At the r2SCAN shifted to the HSE06 gap level, K2NaAlO3 (space group Cmme) shows a n$_{a}$(589 nm) of 1.63, a b-axis refractive index at 589 nm of 1.62 and a n$_{c}$(589 nm) of 1.61.

According to r2SCAN+rVV10 shifted to the HSE06 gap, Al(SH)Se (space group #8) has a refractive index n for 589 nm light polarised at 14° to the c axis of 2.15, a b-axis refractive index at 589 nm of 2.23 and a principal refractive index at 589 nm (11° from a) of 2.25.